At the rev-vdW-DF2 level, SiH3/C49-TiSi2(021) (Si-terminated, a < c < b) shows a total net Bader charge summed over the adsorbate atoms of -0.12 e, a work function change upon adsorption at one adsorbate per 1.36 nm² of -0.22 eV and an ω_max of the adsorbate (harmonic) of 2172 cm⁻¹.
According to PW6B95-D3(BJ)//ωB97X-D3(BJ), the gas-phase reaction HfCpCl3 + Si(OSiH3)3 → HfCpCl2 + SiCl(OSiH3)3 (second reactant: a molecular model of an E′ centre, which is a threefold Si with an unpaired electron; surface modeled: silica) (remark: not checked against measurements; strong spin-orbit coupling is left out) has an enthalpy change of the reaction at 298 K of -8.1 kJ/mol.